Calculated properties

gaseous Ni(CH2CHCH2)Cp (10 Pa in 100 Pa N$_{2}$) was studied in unimolecular rate theory on PBE0-D3(BJ) (remark: the same calculation in ωB97M-V missed its lab check on main-group rates; the fastest channel needs a change of spin, so may be far slower), where its log10 of an upper bound on the total one-step unimolecular decomposition rate in s⁻¹ (100 °C) equals -15.4, its log10 of an upper bound on the total one-step unimolecular decomposition rate in s⁻¹ (200 °C) equals -7.9, its log10 of an upper bound on the total one-step unimolecular decomposition rate in s⁻¹ (300 °C) equals -2.9 and its log10 of an upper bound on the total one-step unimolecular decomposition rate in s⁻¹ (400 °C) equals 0.5.